According to PBE+D3(BJ), a nanosheet of SnMoSSe₃ (Cm) (2-layer stack) has a work function of 5.34 eV.